We ran HISS on Al on Si's site next to Ge on Si's site in α-quartz SiO2 (P3221) (net spin 2 μB at charge +1 and 1 μB at charge 0, in a metastable form at charge +1) (remark: the pair isn't bound at some charges; this method missed its lab check) and found that its donor level (0/+1) above Ev is 0.57 eV and its donor level (0/+1) below Ec is 8.40 eV. When an Co atom dissolved interstitially in amorphous Hf2Si2O5N2 (+1 charge state, Fermi level at the middle of the gap, averaged over supercells using the most stable site in each) is calculated with HSE06 on r2SCAN geometries (remark: not checked against measurements; a learned potential made the glass), the solution energy with a gas-phase Co atom as reference is -2.59 eV. When an N vacancy near the interface of Al2SiO5 on GaN(0001) (1.5 Å into the GaN from interface 1, the Ga face, (0001), of GaN against Al2SiO5, at a site bonded to 4 Ga) is calculated with HSE06 (remark: one site in one model; a metastable level; the defect moves or rebonds away from this site; includes a wider rearrangement of the stack; not converged with the cell's size; this method missed its lab check; includes rebonding), the vertical CTL from q = +2 to q = +3 with respect to the GaN VBM is 1.07 eV, the reorganisation energy released in charge state +3 after vertical charge transition from +2 is 1.62 eV and the mass-weighted displacement ΔQ between charge states +3 and +2 is 6.9 amu^½ Å. We ran PBE0-D3(BJ)/SMD//B3LYP-D4 on F⁻-induced Si–O bond scission in the SiGe model cluster SiH2(GeH3)-OH in water (extra explicit waters: 3, etchant: 1 M, mechanism: associative) (remark: this method missed its lab check; rough, as its top isn't a saddle) and found that its ΔG‡ at 25 °C (maximum rise in G from the reactants or any prior minimum) is 82.0 kJ mol⁻¹ and its log10 of the Eyring rate constant per bond (s⁻¹) at 25 °C and 1 M etchant is -1.6. We ran rev-vdW-DF2 with HSE06 band edges on vanadium incorporated on the germanium sublattice in rutile GeO2 (atoms exchanged with reservoirs of the pure elements) (remark: not checked against measurements) and found that its defect formation energy with EF halfway between the VBM and CBM is -2.15 eV and its most stable charge state with the Fermi level at midgap is 0.00 e. We ran LC-ωPBE-D3(BJ)/SMD//B3LYP-D4 on the aqueous cleavage of the Si-Si bond of Si(SiH3)2(OH)-SiH3 (a cluster model of silicon) by NH3 (3 further explicit waters, etchant at 1 mol/L, an alternative to the lowest path found, direct path with no adduct) (remark: this method missed its lab check) and found that its ΔG‡ at 25 °C (maximum rise in G from the reactants or any prior minimum) is 132.3 kJ mol⁻¹. We ran LDA on r2SCAN+rVV10 geometries on a vacuum-separated Hf0.5Zr0.5O2 (100) slab containing 6 cation planes and constructed from the nonpolar orthorhombic structure (space group Pbcn) (layered order with alternate Hf and Zr planes, 4.9 × 5.7 × 5.2 Å reference cell for indices, -3% biaxial lattice strain, no surface passivation) (remark: not checked against measurements; it may have no barrier to the lower form; only metastable) and found that its surface energy per unit area (mean of both faces, relative to the equally strained crystal) is 2.2 J/m^2, its energy with respect to strain-free monoclinic bulk (P21/c) is 819.9 meV per cation and its absolute vacuum-level difference between the two surfaces is 0.26 eV. When a Ga atom (with a share of the trapped electrons; neighbours O at 1.86, 1.88 and 1.90 Å; nearest metal Ga at 2.43 Å; 1.55 Å from the defect) at an O vacancy holding one H (charge -1; as H on metal; the missing O was bonded to 3 Ga; nearest metals Ga at 1.5 Å, Ga at 1.5 Å, Ga at 1.8 Å, Ga at 3.3 Å and Ga at 3.5 Å) in amorphous Ga-Zn-O with Ga:Zn = 5:1 is calculated with LAK on r2SCAN geometries (remark: such values missed their lab check; a learned potential made the glass; metals trap two of the electrons), the nuclear quadrupole coupling constant C_Q of ⁷¹Ga is 18.3 MHz and the electric field gradient asymmetry parameter is 0.49. When fluorine substituting for oxygen in amorphous indium gallium zinc oxide (In:Ga:Zn = 5:1:3) (O site originally coordinated by Ga (1.85 Å) and two Zn (1.94 and 1.95 Å)) is calculated with DD-PBE0 (remark: a learned potential made the glass; not checked against measurements; one site in one model; a lower form exists), the Fermi level, counted upwards from the conduction band minimum, at which the ion takes two electrons and parts into a neutral O vacancy and a distant ion (charge +1) is 0.77 eV. We ran HSE06 on r2SCAN geometries on a Zn atom (bonded to 4 O at 1.84 to 2.05 Å) in amorphous In-Zn-O with In:Zn = 5:1 (undefected host, quenched structure no. 4) (remark: such values missed their lab check; a learned potential made the glass) and found that its nuclear quadrupole coupling constant C_Q of ⁶⁷Zn is -27.2 MHz. We ran LDA + Landauer transport on Mn guest atoms at the symmetric (20-21)[1-210] tilt boundary of hcp Ru (replacing Ru, 4.18 solute atoms per nm²) (remark: the same calculation in r2SCAN missed its lab check on pure metals' clean boundaries; what a magnetic solute adds depends strongly on the functional; may not be converged) and found that its solute-induced increase in specific grain boundary resistance is 0.114 fΩ m², its area-specific resistance is 0.581 fΩ m², its mean electron reflection probability is 46.6 % and its area-normalised Landauer conductance, G/A is 0.8017 ×10¹⁵ S/m². We ran HISS on an ordinary near-interface As–As bond in Al2O3/In0.5Ga0.5As(001) (As-terminated substrate) (1.2 Å into the In0.5Ga0.5As from interface 2, the lower As-terminated (001) face of In0.5Ga0.5As against Al2O3, total charge 0, reaction: among the atoms of As-As + HF, a step that breaks As-H, As-As and Al-F and forms As-As, As-H, Al-O, Al-F, O-Al and Al-F) (remark: one path at one site in one model; not checked against measurements) and found that its initial-state energy on the reaction path, measured from the bare neutral site and isolated HF is -0.78 eV and its final-state energy relative to the isolated neutral site and gas-phase HF is -1.75 eV. When Ag in place of one Ti atom 0.2 Å below the Si/Ti-terminated Ti5Si3(0001) surface is calculated with rev-vdW-DF2, the height h of Ag above the top atoms of the bare surface is -0.23 Å, the deviation of the silver atom from the regular lattice position is 0.16 Å, the shortest Ag–Si distance is 2.60 Å, the shortest Ag–Ti distance is 3.01 Å, the net charge on silver (Bader partitioning) is -0.53 e and the greatest distance moved by a host atom is 0.12 Å. When CoAl (Pm-3m, #221) (strained along the (100) plane normal, no lateral cell relaxation) is calculated with r²SCAN (remark: not checked against measurements; run without spin, though a magnetic state lies lower at the highest stress; in r2SCAN an instability sets in before the peak), the theoretical strength σth without Poisson contraction (uniaxial strain, first Cauchy stress peak) is 41.7 GPa, the engineering tensile strain at peak stress is 57 % and the ratio of theoretical strength to longitudinal modulus is 0.120. When the reaction SiH3* + H* → SiH2* + H2(g) (elimination from an adsorbed fragment; the group's H leaves with the other site's H) at the two atoms of one dimer (Si-SiH3 and Si-H) on 3C-SiC(001) (2×1), H-covered apart from the site (1.52 nm² supercell) is calculated with rev-vdW-DF2//r2SCAN+rVV10 (remark: not checked against measurements; the path's product lies well above the lowest), the Eb,rev referenced to the adsorbed products is 0.17 eV. We ran HSE06 on F on O's site next to Sr on Zr's site in monoclinic ZrO2 (P21/c) (charge 0, spin 1/2, on the O site with 3 Zr at a mean 2.09 Å, about C1 symmetry, nucleus: Sr with 1 F at 2.30 Å and 6 O at 2.32 to 2.48 Å, part of the defect, 2.38 Å from the atom with the most spin) (remark: this charge is never the stable one) and found that its ⁸⁷Sr quadrupolar coupling constant CQ is -66.0 MHz, its asymmetry parameter η is 0.86, its spin density integrated over the atom's Voronoi cell is 0.017 electrons, its local s-channel spin population (PAW-sphere projection) is 0.007 electrons, its spin-up minus spin-down p occupation in the atom's PAW sphere is 0.010 electrons and its atomic d spin population ρd (PAW sphere) is 0.010 electrons. When the complex formed by tellurium incorporated on the phosphorus sublattice and a phosphorus vacancy in GaP (charge +1, spin 1/2, about C1 symmetry, nucleus: P with 4 Ga at 2.35 to 2.43 Å, 5.78 Å from the atom with the most spin) is calculated with HSE06 (remark: this charge is never the stable one; the isotropic part lacks core polarization), the weakest principal phosphorus-31 hyperfine coupling is 107 MHz, the ³¹P principal hyperfine coupling constant (intermediate in magnitude) is 109 MHz and the ³¹P principal hyperfine coupling constant (largest in magnitude) is 131 MHz. We ran RPBE at r2SCAN's lattice on the complex formed by gallium on the arsenic site and nitrogen incorporated on the arsenic sublattice in GaAs (Cs geometry, charge q = 0) (remark: the ground state's spin is unsure; another spin is lower in r2SCAN) and found that its mean bond length d_N–Ga from the defect N to its 4 nearest Ga atoms (64-atom host supercell, 1×1×1 k-mesh) is 2.074 Å. We ran r2SCAN molecular dynamics on the recoil ejection of Br from the surface of initially bare Ge(100), with buckled dimers (p(2×2)), then modified (added HBr: 1.6 per nm²) (kick along the outward normal to the Br atom, which has 1 Br-Ge bond to the surface and is outermost, 1.28 nm² cell at 0 K) (remark: not checked against measurements) and found that its estimated final outward KE of ejected Br following a recoil of 3.871 eV is 0.10 eV and its estimated final outward KE of ejected Br following a recoil of 4.907 eV is 1.31 eV. When the gas-phase reaction In(Me-amd)3 → In(Me-amd)2 + Me-amd (Me-amd: N,N'-dimethylacetamidinato) is calculated with a collision-limit estimate on ωB97M-V//PBE0-D3(BJ) (remark: not checked against measurements), the upper limit of log10 k∞ (k∞ in s⁻¹) at 200 °C is -15.2, the upper limit of log10 k∞ (k∞ in s⁻¹) at 300 °C is -8.9 and the upper limit of log10 k∞ (k∞ in s⁻¹) at 400 °C is -4.4. We ran r2SCAN-D4//ωB97X-D3(BJ) on the gas-phase protolysis WO(OH)2F2 + H2O → WO(OH)3F + HF (remark: the same calculation in ωB97M-V missed its lab check on transition metals' reaction enthalpies) and found that its 298 K reaction enthalpy is 31.4 kJ mol⁻¹. We ran PBEsol on GaN (wurtzite), Li content 12.5% and Hf content 25% of cation sites (σ = 0, Ga30Hf12Li6N48 SQS (one configuration), homogeneous P reversal, wurtzite → h-BN-like → inverted wurtzite) (remark: the same calculation in r2SCAN+rVV10 missed its lab check; real films switch at far lower fields) and found that its Ec (intrinsic, max. path slope, forward) is 12.2 MV/cm and its backward intrinsic coercive field (maximum-slope estimate from the switching path) is 13.1 MV/cm. We ran RPBE//rev-vdW-DF2 on CH3F adsorbed on the Si-terminated HfSi(210) surface (b < c < a) (remark: the same calculation in rev-vdW-DF2 missed its lab check) and found that its adsorption energy (negative values indicate binding) is -0.17 eV and its E_f [CH4(g)/HF(g)/H2(g) reference] is 1.04 eV. When cubic SrTiO3 (Pm-3m) with La on 6.25% of the Sr sites (1.0×10²¹ cm⁻³) (periodic array of neutral dopants, at the undoped r2SCAN lattice, no spin-orbit coupling) is calculated with HSE06 on r2SCAN geometries (remark: this method missed its lab check; forms that distort the whole host were lower), the theoretical change in the gap between the host-like VBM and CBM on doping is 0.082 eV. We ran r2SCAN+rVV10 on one Na atom on free-standing pristine graphene, at 4% biaxial tension (where it lands) (remark: this method missed its lab check) and found that its d⊥ from the sheet mid-plane is 2.18 Å. When Fe on Si's site in zinc-blende SiGe (F-43m) (an ordered alloy, charge -2, spin 2, about Td symmetry, nucleus: Ge with 4 Si at 2.40 Å, 9.09 Å from the atom with the most spin, mean of 12 alike) is calculated with HSE06, the spin density integrated over the atom's Voronoi cell is -0.002 electrons, the local s-channel spin population (PAW-sphere projection) is -0.001 electrons and the spin-up minus spin-down p occupation in the atom's PAW sphere is 0.001 electrons. When an MFM capacitor at 0 V (ferroelectric: tetragonal P4mm BaTiO3 (001), both electrodes: Al (001)) (17 cation planes thick, ending in BaO, fcc Al strained to fit the film, started as one domain, polarity named as it started, planes counted from the interface that the polarization points away from) is calculated with r2SCAN+rVV10 (remark: not checked against measurements; the film split into two opposed domains, so its polarization and field are only means; an electrode reconstructed), the average Bader charge of the cations in cation plane 7 is 1.56 e, the average Bader charge of the cations in cation plane 8 is 2.26 e, the average Bader charge of the cations in cation plane 9 is 1.55 e, the average Bader charge of the cations in cation plane 10 is 2.25 e, the average Bader charge of the cations in cation plane 11 is 1.55 e and the average Bader charge of the cations in cation plane 12 is 2.25 e. When the reaction AlH(CH3)2* → Al(CH3)2* + H* on Al/Sc-terminated Al3Sc(111) precovered with 8.6 Br per nm² (1.16 nm² cell) is calculated with RPBE//rev-vdW-DF2 (remark: the saddle has no imaginary mode on a rigid slab; the reactant is unbound in this method, so this means little; the top lies below the separated reactants or products), the activation energy (Ea) relative to the adsorbed reactant state is -0.09 eV. When an ordered monolayer of the amine C6H7N (R-NH2 → RNH2*, R = phenyl) on Re(0001) (clean surface) (Γ = 5.08 molecules nm⁻², 2/cell) is calculated with rev-vdW-DF2 (remark: not checked against measurements; not every molecule is bonded to the surface), the energy change per molecule on reaction of the gas with the uncoated surface (negative if energy is released) is -0.95 eV and the reaction energy per unit area relative to the uncoated surface and gas-phase molecules (negative = favorable) is -4.8 eV/nm². We ran r2SCAN+rVV10 on rev-vdW-DF2 geometries on an ordered monolayer of the carboxylic acid C7H5F9O2 (R-COOH → RCOO* + ½ H2, R = 1H,1H,2H,2H-perfluorohexyl) on Ag(111) (clean surface) (remark: not checked against measurements; a small difference, which magnifies errors) and found that its ΔE_rxn per additional molecule for a coverage change from 2.32 to 2.78 nm⁻² (exothermic if negative) is -0.5 eV and its ΔE_rxn per additional molecule for a coverage change from 2.78 to 3.47 nm⁻² (exothermic if negative) is -1.3 eV. When the aqueous cleavage of the Si-O bond of Si(OSi(OH)3)2F-OSi(OH)3 (a cluster model of SiO2) by OH⁻ (extra explicit waters: 3, etchant: 1 M, mechanism: associative) is calculated with ωB97M-V/SMD//B3LYP-D4 (remark: this method missed its lab check), the ΔG for forming the first intermediate, an adduct, from the separate reactants at 25 °C is 3.6 kJ mol⁻¹, the Gibbs free energy of the second intermediate (adduct) relative to the separated reactants at 25 °C is -40.4 kJ mol⁻¹ and the Gibbs free energy of TS3 (Si-O bond cleavage) relative to the separated reactants at 25 °C is -14.1 kJ mol⁻¹. We ran HSE06 on indium incorporated on the hafnium sublattice in HfO2 (Pca21, #29) (charge -2, spin 1/2, about C1 symmetry, nucleus: O with 2 Hf at 1.97 to 2.06 Å and 1 In at 2.29 Å, 2.29 Å from the atom with the most spin) (remark: this charge is never the stable one; the electron may be partly the host's own) and found that its ¹⁷O isotropic hyperfine coupling constant is -59.0 MHz, its anisotropic ¹⁷O hyperfine coupling constant b (A∥ = a + 2b) is -5.49 MHz, its electric quadrupole interaction constant eQV_zz/h of O-17 is 1.75 MHz, its asymmetry parameter η is 0.56, its spin density integrated over the atom's Voronoi cell is 0.049 electrons and its local s-channel spin population (PAW-sphere projection) is 0.006 electrons.